DFT results

BaGaPd2Sn in P4/nmm, tetragonal by DFT-r2SCAN → formation energy from the elements -0.7 eV atom⁻¹